Simulation summary

- Sn2SSe, sheet: rSCAN E_vac − E_CBM 3.19 eV